Calculated properties

IrRbS2 (No. 160) by r2SCAN0 => calculated band gap 3.3 eV